Simulation summary

With r2SCAN, we obtain for Mg-doped Σ3 (111)[1-10] symmetric tilt grain boundary in bcc W (solute in its most stable interstitial site, area per solute 0.70 nm²) (remark: this method missed its lab check) a segregation energy from a substitutional site in bulk W (negative if bound) of 0.45 eV.